First-principles data

Calculations on an As dangling bond (back-bonded to two Ga) near the Al2O3/As-terminated GaAs(001) interface (0.7 Å into the GaAs from interface 1, the upper As-terminated (001) face of GaAs against Al2O3, total charge 0, reaction: As-H + H′2 → As-H′ + HH′) with HISS (remark: one path at one site in one model; an end point may not be fully relaxed; more than one step, with one saddle converged; the path dips below its start; not checked against measurements) yield a ΔE‡ (forward) of 1.38 eV. Calculations on the near-interface indium dangling bond (backed by two arsenic atoms and one oxygen atom) in a stack of Al2O3 on indium-terminated InAs(001) (0.7 Å into the InAs from interface 2, the lower cation-terminated (001) face of InAs against Al2O3, total charge +1, reaction: In-H + H on an anion → bare In + H2) with r2SCAN meta-GGA (remark: one path at one site in one model; not checked against measurements) yield a ΔE‡ (forward) of 0.59 eV, an energy of the transition state relative to the final state of 0.08 eV and a reaction energy ΔE_r (E_FS − E_IS) of 0.51 eV. Calculations on an O vacancy near the interface of SiO2 on the polar faces of GaN (6.1 Å into the amorphous SiO2 from interface 1, the Ga face, (0001), of GaN against SiO2, total charge 0, reaction: Si-Si + a free H atom → Si• + H-Si, or a bridge of H) with RPBE (remark: one path at one site in one model; the start was held apart, and is no minimum; a doubtful saddle; no saddle lies above both ends; not checked against measurements) yield a ΔE‡ (forward) of 0.00 eV. With RPBE, we obtain for an intact Si-O bond near the Si4O5N2/Si interface on the (001) face (1.4 Å into the amorphous Si4O5N2 from interface 1, total charge 0, reaction: among the atoms of Si-O + HF, a step that breaks F-H and forms Si-F and O-H) (remark: one path at one site in one model; a more direct path may be much lower; not checked against measurements) a ΔE‡ (forward) of 2.00 eV and an energy of the transition state relative to the final state of 0.97 eV. With r2SCAN meta-GGA, we obtain for an In dangling bond (backed by two As and one O) near the interface of HfO2 on In-terminated InAs(001) (0.3 Å into the InAs from interface 1, the upper cation-terminated (001) face of InAs against HfO2, total charge 0, reaction: among the atoms of In• + HF, a step that breaks As-In and F-H and forms As-H) (remark: one path at one site in one model; a more direct path may be much lower; not checked against measurements) a ΔE‡ (forward) of 0.40 eV and an energy of the transition state relative to the final state of 0.80 eV. Calculations on an O vacancy near the interface of orthorhombic HfO2(100) on amorphous SiO2 (1.8 Å into the orthorhombic HfO2 from interface 1, total charge 0, reaction: the O vacancy + H2 → 2 H on its cations) with r2SCAN meta-GGA (remark: one path at one site in one model; an end point may not be fully relaxed; more than one step, with one saddle converged; not checked against measurements) yield a ΔE‡ (forward) of 0.36 eV. With HSE06 hybrid DFT, we obtain for a regular Si-O bond near the interface of SiO2 on Si(001) (0.7 Å into the amorphous SiO2 from interface 1, total charge 0, reaction: among the atoms of Si-O + HCl, a step that breaks Cl-H and forms Si-Cl and O-H) (remark: one path at one site in one model; a more direct path may be much lower; not checked against measurements) a ΔE‡ (forward) of 1.67 eV and an energy of the transition state relative to the final state of 0.19 eV. With RPBE, we obtain for a Si₂Ge≡Ge• centre near the SiO2/relaxed Si0.5Ge0.5(001) interface (0.9 Å into the Si0.5Ge0.5 from interface 1, total charge 0, reaction: Ge-H → bare Ge + H in a nearby bond) (remark: one path at one site in one model; the same calculation in HSE06 missed its lab check) a ΔE‡ (forward) of 1.87 eV. With r2SCAN+rVV10, we obtain for Ge DB with Ge_2O backbonding near the GeO2/Ge(001) interface (0.9 Å into the Ge from interface 1, total charge 0, reaction: among the atoms of Ge-Cl + H2O, a step that breaks Ge-Cl and O-H and forms Ge-O, Ge-Cl, Ge-O and O-H) (remark: one path at one site in one model; a more direct path may be much lower; may include a change elsewhere in the stack; more than one step, with one saddle converged; not checked against measurements) a ΔE‡ (forward) of 0.67 eV and an energy of the transition state relative to the final state of 0.85 eV. Calculations on Si DB with Si_2O backbonding near the HfO2/Si(001) interface (0.4 Å into the Si from interface 1, the upper (001) face of Si against HfO2, total charge 0, reaction: Si-H + HF → Si-F + H2) with RPBE (remark: one path at one site in one model; not checked against measurements) yield a ΔE‡ (forward) of 0.58 eV, an energy of the transition state relative to the final state of 1.55 eV and a reaction energy ΔE_r (E_FS − E_IS) of -0.97 eV. With HISS, we obtain for a Si₂Ge≡Ge• centre near the SiO2/relaxed Si0.75Ge0.25(001) interface (1.4 Å into the Si0.75Ge0.25 from interface 1, total charge 0, reaction: Ge• + HF → Ge-F + H) (remark: one path at one site in one model; the released atom ends up bonded, not free; not checked against measurements) a ΔE‡ (forward) of 1.98 eV, an energy of the transition state relative to the final state of 1.30 eV and a reaction energy ΔE_r (E_FS − E_IS) of 0.68 eV. With HSE06 hybrid DFT, we obtain for oxygen vacancy (V_O) close to the interface between amorphous ZrO2 and amorphous Al2O3 (0.6 Å into the amorphous ZrO2 from interface 1, total charge 0, reaction: the O vacancy + H2 → 2 H on its cations) (remark: one path at one site in one model; the H2 is bound to the site; an end point may not be fully relaxed; the start is hardly a minimum; the climb out of an intermediate well exceeds this barrier; more than one step, with one saddle converged; not checked against measurements) a ΔE‡ (forward) of 0.02 eV. With RPBE, we obtain for an intact Si-N bond near the Si3N4/Si interface on the (001) face (1.8 Å into the amorphous Si3N4 from interface 1, total charge 0, reaction: among the atoms of Si-N + H2, a step that breaks H-H and forms Si-H, Si-H and N-H) (remark: one path at one site in one model; a more direct path may be much lower; not checked against measurements) a ΔE‡ (forward) of 1.52 eV and an energy of the transition state relative to the final state of 0.51 eV. Calculations on near-interface V_O, amorphous SiO2 on 1L MoS2 (8.0 Å into the amorphous SiO2 from interface 1, total charge 0, reaction: Si-Si + H2O → Si-OH + H-Si) with RPBE (remark: one path at one site in one model; may include a change elsewhere in the stack; not checked against measurements) yield a ΔE‡ (forward) of 0.48 eV, an energy of the transition state relative to the final state of 2.83 eV and a reaction energy ΔE_r (E_FS − E_IS) of -2.34 eV. With HSE06 hybrid DFT, we obtain for an intact Ge-O bond near the HfO2/Ge interface on the (001) face (0.0 Å into the Ge from interface 1, the upper (001) face of Ge against HfO2, total charge 0, reaction: Ge-O + H2 → Ge-H + H-O) (remark: one path at one site in one model; the bonds that change differ from those named; an end point may not be fully relaxed; the path dips below its start; not checked against measurements) a ΔE‡ (forward) of 1.68 eV. Calculations on an Si2=N• dangling bond near the Si3N4/polar Al0.25Ga0.75N interfaces (2.4 Å into the amorphous Si3N4 from interface 2, the N face, (000-1), of Al0.25Ga0.75N against Si3N4, total charge 0, reaction: N-H + H′2 → N-H′ + HH′) with RPBE (remark: one path at one site in one model; an end point may not be fully relaxed; more than one step, with one saddle converged; not checked against measurements) yield a ΔE‡ (forward) of 1.15 eV.